Simulation summary

Ni on 4H-SiC(0001)
functional: r²SCAN
interface energy: 0.92 J/m²

amorphous LaAlO3, interstitial Cu, mean over sites
functional: r²SCAN
remark: the same calculation in HSE06 failed its lab check; a learned potential made the glass
transition level above valence band (+3/+2): 0.04 eV
transition level above valence band (+3/+1): 0.47 eV